With r2SCAN, we obtain for Ta5Ru6Pd (Immm) a reflectance (450 nm) of 57 %, a reflectance (550 nm) of 57 %, a reflectance (633 nm) of 56 % and a reflectance (650 nm) of 56 %.

With r2SCAN, we obtain for Pd4Cu2Ag (R-3m) a reflectance (450 nm) of 57 %, a reflectance (550 nm) of 60 %, a reflectance (633 nm) of 63 % and a reflectance (650 nm) of 64 %.

With r2SCAN, we obtain for RhZn13 (C2/m) a reflectance (450 nm) of 69 %, a reflectance (550 nm) of 68 %, a reflectance (633 nm) of 66 % and a reflectance (650 nm) of 66 %.

With r2SCAN, we obtain for BaMg2Sn4 (Immm) a reflectance (450 nm) of 58 %, a reflectance (550 nm) of 53 %, a reflectance (633 nm) of 50 % and a reflectance (650 nm) of 51 %.

With r2SCAN, we obtain for Pt2Ag5Au5 (C2/m) a reflectance (450 nm) of 54 %, a reflectance (550 nm) of 59 %, a reflectance (633 nm) of 65 % and a reflectance (650 nm) of 66 %.

Calculations on Ca5PtAu2 (Pbam) with r2SCAN yield a reflectance (450 nm) of 62 %, a reflectance (550 nm) of 66 %, a reflectance (633 nm) of 66 % and a reflectance (650 nm) of 66 %.

Calculations on Ti3CSe3 (P21/m) with r2SCAN yield a reflectance (450 nm) of 37 %, a reflectance (550 nm) of 37 %, a reflectance (633 nm) of 38 % and a reflectance (650 nm) of 38 %.

Calculations on LiZrSe2 (P-3m1) with r2SCAN yield a reflectance (450 nm) of 23 %, a reflectance (550 nm) of 32 %, a reflectance (633 nm) of 22 % and a reflectance (650 nm) of 19 %.

Calculations on Ca2LaZn2Ga2 (R-3m) with r2SCAN yield a reflectance (450 nm) of 49 %, a reflectance (550 nm) of 52 %, a reflectance (633 nm) of 58 % and a reflectance (650 nm) of 58 %.

With r2SCAN, we obtain for Ba2Pd4Ge3Bi (P-4m2) a reflectance (450 nm) of 32 %, a reflectance (550 nm) of 58 %, a reflectance (633 nm) of 66 % and a reflectance (650 nm) of 66 %.

With r2SCAN, we obtain for YPdGe2 (Immm) a reflectance (450 nm) of 49 %, a reflectance (550 nm) of 51 %, a reflectance (633 nm) of 53 % and a reflectance (650 nm) of 53 %.

Calculations on La5Cu4As4O4Cl2 (I4/mmm) with r2SCAN yield a reflectance (450 nm) of 34 %, a reflectance (550 nm) of 44 %, a reflectance (633 nm) of 40 % and a reflectance (650 nm) of 39 %.